Computed values

With PBEsol (partly with r²SCAN force constants) + T-matrix and Boltzmann transport, we obtain for Li on Zn's site in ZnInGaO4 [R3m] (ordered model, charge -1, no free-carrier scattering, 1e20 defects/cm³) (remark: the same calculation in r2SCAN missed its lab check on dopants that give free carriers; the real, disordered material conducts heat much less well) a mean phonon-defect scattering rate at 1.5 THz (mass perturbation only) of 0.39 ns⁻¹.